Q: What does r2SCAN+rVV10 give for P4̄m2 CdZnTe₂ (001) [zincblende (100)] on top of Amm2 BaTiO₃ (100)?
A: The ideal work of separation is 0.650 J m⁻², the shortest distance across the interface is 2.06 angstrom and the interfacial dipole shift is 0.804 eV.

Task: estimate the r2SCAN+rVV10 with HSE06 band edges result for Os(0001) on ZrO2-ended BaZrO3(001) (cubic perovskite structure).
Answer: Schottky barrier Φn 2.05 eV